Simulation summary

| Compound | System | Method | Remark | ⟨ICOHP⟩ of intact Hf–O back bonds, before modification, surface Hf sites taking up 1 added Br [eV] | Mean ICOHP per intact Hf–O back bond in the modified surface, surface Hf carrying 1 added Br [eV] |
|---|---|---|---|---|---|
| HfO₂ (amorphous, initially bare) after HBr adsorption to a surface coverage of 2.5 per square nanometer | periodic surface cell, 1.20 nm² in area | r2SCAN+rVV10 | a rebuilt layer, which a real surface needn't reach; from a provisional projection; one patch of a glass that a learned potential made | -5.28 | -4.69 |